First-principles data

Q: What does r²SCAN give for matlockite-type BaFCl (+2.4% shear strain between [001] and [110])?
A: The energy relative to the unstrained cell is 0.890 meV/atom and the shear stress is 0.508 GPa.

Task: estimate the M11-L result for LiBaP (P6₃/mmc, No. 194).
Answer: calculated band gap 1.07 eV

Q: What does HSE give for Rh₂Sn₃Pb (Fmm2, No. 42) (remark: without LO-TO splitting)?
A: The highest zone-center phonon frequency is 222 cm⁻¹.

Q: What does r²SCAN give for Rb2AuF (R-3m)?
A: The volume is 30.3 Å³ per atom.